First-principles data

An ultrathin sheet of tungsten niobium sulfide (WNbS₄) was studied in PW91, where its DOS within ~0.2 eV of EF equals 0.461 states/eV per atom.